Calculated properties

## amorphous HfO2 on amorphous InGaZn4O7, In on Hf's site (charge +1; 0.6 Å into the amorphous HfO2 from the interface; nearest its centre are In at 0.0 Å, O at 2.0 Å and O at 2.0 Å) in a stack
PBEsol on HSE06 geometries results
remark: atoms' shifts narrowly missed their lab check; one small model of the interface; includes a wider rearrangement of the stack
initial-state Zn 2p binding-energy shift caused by the defect (one atom 3.0 Å from the defect's centre): 0.00 eV
initial-state Zn 2p binding-energy shift caused by the defect (one atom 3.2 Å from the defect's centre): 0.24 eV
initial-state Zn 2p binding-energy shift caused by the defect (one atom 3.4 Å from the defect's centre, the lower in value of 2 sorts there): -0.14 eV
initial-state Zn 2p binding-energy shift caused by the defect (one atom 3.4 Å from the defect's centre, the higher in value of 2 sorts there): 0.12 eV
initial-state O 1s binding-energy shift caused by the defect (one atom 3.5 Å from the defect's centre): 0.00 eV
initial-state Hf 4f binding-energy shift caused by the defect (one atom 3.5 Å from the defect's centre): 0.08 eV

## O interstitial near the HfO2/GaN(0001) interface, 3.3 Å into the GaN from interface 1, the Ga face, (0001), of GaN against HfO2, bonded to 4 Ga at charge +2, bonded to 2 Ga + 1 N at charge 0
DFT-HSE06 results
remark: one site in one model; includes a wider rearrangement of the stack; the defect moves or rebonds away from this site; this method missed its lab check
effective correlation energy U (charge +1): 0.06 eV

## amorphous hydrogenated silicon-rich nitride (SiN:H) with 13 atomic percent hydrogen (simulation cell Si52N56H16), one N2 molecule, most stable location in one simulation box, center-to-nearest-atom distance in undisturbed glass: 2.24 Å, shortest contact: N···H 2.14 Å
r2SCAN+rVV10 results
remark: not checked against measurements; the glass is a bond-switching model; for the intact gas, which may also react with the glass
solution energy (from the free gas, negative if bound): 0.10 eV
zero-point correction to the solution energy: 0.05 eV

## alpha-GaN, complex of a substitutional As impurity at the N site and a vacancy on the N sublattice, N↑ − N↓ equivalent to 0 μB at q = +3 and 1 μB at q = +2, higher-lying local minimum at q = +2
HISS results
remark: one charge is never the lowest (negative U); such values missed their lab check
relaxation energy (charge +3, from the geometry of charge +2): 0.90 eV
Huang Rhys factor (charge +3, from the geometry of charge +2): 41
effective phonon energy (charge +3, along the +3/+2 configuration coordinate): 19 meV
relaxation energy (charge +2, from the geometry of charge +3): 0.97 eV
Huang Rhys factor (charge +2, from the geometry of charge +3): 40
effective phonon energy (charge +2, along the +3/+2 configuration coordinate): 21 meV

## OH-terminated anatase TiO2(001) (4.7 terminal OH nm⁻²), C atom (in C2H3O2; bonded to 2 O and C) of the adsorbed product of the step OH* + AcOH → OAc* + H2O, areal coverage of 0.78 per square nanometer
r2SCAN+rVV10 results
remark: the real surface's full reconstruction is left out; the product may have lower forms
shortest bond length C-O: 1.23 Å
longest bond length C-O: 1.31 Å
bond length C-C: 1.49 Å
height above the adsorbate-free surface's top heavy atom: 1.0 Å

## gaseous ZrCl2Br2, name: dibromodichlorozirconium
binary-encounter-Bethe (BEB) theory on G0W0 levels//ωB97X-D3(BJ) results
remark: not checked against measurements
peak total electron-impact ionization cross section: 19.1 Å²
electron energy at the peak of the ionization cross section: 66 eV

## interstitial H near the interface of amorphous Al2O3 on bixbyite In2O3(001), 1.3 Å into the bixbyite In2O3 from interface 2, bonded to 1 O at charge +1, bonded to 1 In at charge -1
DFT-r2SCAN results
remark: one site in one model; one charge is only metastable; its depth differs with its charge; the same calculation in HSE06 missed its lab check
transition level above valence band of bixbyite In2O3 (+1/-1): 3.19 eV

## wurtzite AlN (P63mc), Ca on Al's site next to Zr on Al's site, charge +1, spin 1/2, about C1 symmetry, nucleus: Al with 4 N at 1.86 to 1.94 Å, 1.94 Å from the atom with the most spin
DFT-HSE06 results
remark: the isotropic part lacks core polarization
principal ²⁷Al hyperfine value (smallest in size): -18.8 MHz
principal ²⁷Al hyperfine value (middle in size): -21.0 MHz
principal ²⁷Al hyperfine value (largest in size): -21.9 MHz

## TiTaN2 (I41/amd), interstitial F, another low site, F next to 2 Ti and 1 Ta and 4 N, host N displaced off the lattice sites, 0.78 Å from the nearest ideal N site
DFT-r2SCAN results
remark: the real crystal is probably full of vacancies, unlike this ideal one; rough, from a coarse k-mesh
relaxation volume: 15.4 Å³

## zinc-blende GaAs, complex of a substitutional Cu impurity at the Ga site and a vacancy on the As sublattice, charge +1, atom: As with 1 Cu at 2.30 Å and 3 Ga at 2.41 to 2.44 Å, 2.3 Å from the defect
PBEsol ΔSCF on r2SCAN geometries results
remark: such values missed their lab check; one k-point can split like atoms by about 0.3 eV
core-level As 3d binding-energy shift (relative to the perfect crystal): -0.25 eV

## α-cristobalite SiO2(101) with a single-silanol density of 4.9 nm⁻², band of the Hf-N stretch of N bonded to two C and Hf (mixed with the skeletal bend at N bonded to two C and Hf; symmetric N-C stretch of CH3 bonded to N; one mode per cell) at the reacting site before the step O-Hf(C5H5)(NMe2)(OH)* + H2O → O-Hf(C5H5)(OH)2* + HNMe2 (earlier: HfCp(NMe2)3 binds at O-H and loses NMe2 as HNMe2, then H2O replaces the grafted group's NMe2 with OH, releasing HNMe2), simulation cell of 1.6 nm²
DFT-PBEsol results
remark: not checked against measurements; rough, from few k-points
infrared intensity (per cell, summed over both in-plane directions): 61 km/mol

## the reaction CH3CH(CH3)OH* → CH3CH(CH3)O* + H* on Ir(111) precovered with 1.9 (EtCp) per nm², 1.61 nm² cell
harmonic transition-state theory on RPBE//rev-vdW-DF2 results
remark: may be too fast, as any rise to the separated fragments isn't counted
log10 of the forward rate constant in s⁻¹ (200 °C): 4.6
log10 of the forward rate constant in s⁻¹ (300 °C): 5.9
log10 of the forward rate constant in s⁻¹ (400 °C): 6.9